Simulation summary

At the r2SCAN level, defect complex of an oxygen vacancy and an added hydrogen atom near the a-Al2O3/a-InGaZnO4 heterointerface (2.0 Å into the amorphous Al2O3 from interface 1) (remark: one site in one model; the defect moves or rebonds away from this site; a lower structure may be missing; the passivant doesn't stay bonded at the defect; includes a wider rearrangement of the stack; its depth differs with its charge; not checked against measurements) shows a passivation reaction energy (negative if exothermic) exchanging atoms with H2 molecules (Fermi level at mid-gap of amorphous InGaZnO4) of -1.55 eV.
At the r2SCAN level, P on Si's site with added H near the interface of HfO2/SiO2 on Si(001) (7.2 Å into the Si from interface 1, the upper (001) face of Si against SiO2) (remark: one site in one model; the passivant doesn't stay bonded at the defect; not checked against measurements) shows a passivation reaction energy (negative if exothermic) exchanging atoms with H2 molecules (Fermi level at mid-gap of Si) of 1.15 eV.
According to HSE06, B on Si's site with added H near the interface of SiO2 on Si(001) (model 3) (3.5 Å into the Si from interface 1) (remark: one site in one model; not checked against measurements) has a passivation reaction energy (negative if exothermic) exchanging atoms with H2 molecules (Fermi level at mid-gap of Si) of 0.03 eV.